Computed values

We ran PBE+D3(BJ) on ZnSnO$_2$ (P4mm) (at 1.5 GPa) and found that its volume is 15.7 Å³/atom.